Simulation summary

| Compound | Space group | System | Theory | Remark | Effective activation energy for diffusion in the basal plane via the W antisite-vacancy pair at 300 °C (formation + migration) [eV] | Effective activation energy for divacancy-mediated diffusion in the basal plane at 300 °C (formation + migration) [eV] |
|---|---|---|---|---|---|---|
| Al5W | P6322 | 0.2 at.% excess Al | r2SCAN + dilute-defect thermodynamics | this method missed its lab check on diffusion in compounds; a lower path may exist | 6.70 | 6.05 |